Calculated properties

a 5-atom Mo cluster on bare TiN(100), unreacted with the surface by GGA-PBEsol (remark: the same calculation in r2SCAN+rVV10 missed its lab check) → energy of the heaped or upright form less the flat-lying form -0.26 eV
gaseous Mo(PH3)⁻, sextet, anion of: (phosphine)molybdenum by ωB97M-V//ωB97X-D3(BJ) (remark: the quartet is spin-contaminated, so the true gap may differ much; the ion is at best metastable) → electronic energy of the quartet relative to the sextet 0.47 eV
transformation of surface-bound Hf(NH)I2 into surface-bound Hf(HI)NI on the hafnium/nitrogen-terminated (100) face of HfN by optB88-vdW//rev-vdW-DF2 (remark: this method puts whole depositions too far uphill; the program warned about an electronic state) → ΔE of reaction with adsorbates at infinite separation 2.63 eV
monoclinic ZrO2, Zr vacancy, N↑ − N↓ equivalent to 0 μB at q = -2 and 1 μB at q = -3, higher-lying local minimum at q = -3 by r2SCAN meta-GGA (remark: one charge is never the lowest (negative U); one vibration describes it poorly; from an extrapolated curve; such barriers missed their lab check, and real ones can be far lower) → activation barrier for capture of an electron at charge -2, Marcus model 0.02 eV
a Si dangling bond (backed by one Ge, one O and one Si) near the interface of HfO2/SiO2 on Si0.75Ge0.25(001) strained to Si, 0.6 Å into the Si0.75Ge0.25 from interface 1, the upper (001) face of Si0.75Ge0.25 against SiO2, total charge 0, reaction: Si• + NH3 → Si-NH2 + H by r²SCAN+rVV10 (remark: one path at one site in one model; the bonds that change differ from those named; the released atom ends up bonded, not free; the products have a lower arrangement; not checked against measurements) → reverse activation energy 0.23 eV
gas-phase dissociative ionization e⁻ + SeH(vinyl) → SeH⁺ + C2H3 + 2 e⁻ by B2GP-PLYP-D3(BJ)//ωB97X-D3(BJ) (remark: not checked against measurements) → thermodynamic threshold (T = 0 K) 12.79 eV
Ni(111) + adatom, added Ni atom (originally bonded to 3 Ni) carrying 2 hfac, periodic surface cell, 1.30 nm² in area by r²SCAN+rVV10 (remark: crowded by its periodic images) → Bader atomic charge of Ni 1.01 e, Σq_Bader over the ligands -3.09 e, Δz(Ni), outward positive 0.25 Å, length of the shortest bond between Ni and a surface atom 2.45 Å, number of bonds still linking the Ni atom to the surface 2
amorphous InGaZnO4 (cooled at 270 K/ps), In atom (neighbours O at 2.09, 2.11, 2.18, 2.20 and 2.31 Å; nearest metal Ga at 2.86 Å; 2.78 Å from the defect) at an O vacancy (charge +1; the missing O was bonded to 2 In, 1 Ga and 1 Zn; nearest metals In at 1.9 Å, Zn at 2.3 Å, In at 2.8 Å, Ga at 3.3 Å and Ga at 3.4 Å) by r2SCAN meta-GGA (remark: not checked against measurements; a learned potential made the glass; it may ionize in a larger cell; this method's Ga and In couplings were 30 to 70% too small in two measured radicals; the isotropic part lacks core polarization; this form is never the stable one in HSE06) → ¹¹⁵In hyperfine tensor average (A_xx + A_yy + A_zz)/3 145 MHz, ¹¹⁵In A-tensor principal value (smallest by absolute value) 144 MHz, ¹¹⁵In A-tensor principal value (middle by absolute value) 144 MHz, ¹¹⁵In hyperfine interaction along the principal axis of strongest coupling 147 MHz
4H-SiC in P63mc, C vacancy adjacent to C-site F, 4H polytype, charge +2, spin 1/2, on the quasi-cubic site of C and the quasi-cubic site of C, about C1 symmetry, nucleus: Si with 3 C at 1.86 to 1.91 Å and 1 Si at 2.60 Å, 3.2 Å from the atom with the most spin by HSE06 hybrid DFT (remark: the isotropic part lacks core polarization) → isotropic HFCC of ²⁹Si -207 MHz, anisotropic ²⁹Si hyperfine constant b (A∥ = a + 2b) -24.6 MHz
a free-standing (101) film of 6 cation layers cut from tetragonal (P42/nmc) HfO2, indexed on a 3.6 × 3.6 × 5.2 Å cell, bare, doped with 2 Dy for Hf and 1 O vacancy per 45 Å² cell, dopants in the outermost cation layer by PBEsol on r²SCAN+rVV10 geometries (remark: not checked against measurements; the doped film is only metastable) → solution energy (taking up bixbyite Dy2O3 and giving off monoclinic HfO2) -0.795 eV per Dy, change in the vacuum level difference across the slab relative to the undoped slab (surface closer to the dopants minus surface farther away) -0.12 eV
SnO2(110) (rutile, fluorinated, F coverage 9.3 nm⁻²), top Sn atom (originally bonded to 5 O and 1 F) carrying 2 hfac (the surface has 2 F fewer), periodic surface cell, 1.29 nm² in area by r²SCAN+rVV10 (remark: a state may be metastable; crowded by its periodic images; sensitive to the slab's thickness) → Bader atomic charge of Sn 2.67 e, Σq_Bader over the ligands -1.19 e, Δz(Sn), outward positive 2.99 Å, length of the shortest bond between Sn and a surface atom 2.02 Å, number of bonds still linking the Sn atom to the surface 2
AlFI⁻ + I dissociation channel of electron attachment to an isolated AlFI2 molecule by B2GP-PLYP-D3(BJ)//ωB97X-D3(BJ) (remark: not checked against measurements) → thermodynamic threshold (T = 0 K) 1.07 eV